| crystal | system | method | remark | Fermi level position with respect to the valence band edge (E_F − E_v) [eV] |
|---|---|---|---|---|
| 4H-SiC (P63mc) doped with arsenic to 1.0×10²¹ cm⁻³ (2.08% of the carbon sites) | periodic array of neutral dopants, site beside 4 Si (hexagonal), at the undoped r2SCAN lattice, site symmetry 3m, no spin-orbit coupling | TASK on r2SCAN geometries | the same calculation in HSE06 missed its lab check; another form is close in energy, and other methods may prefer it; the Fermi level is uncertain | 3.168 |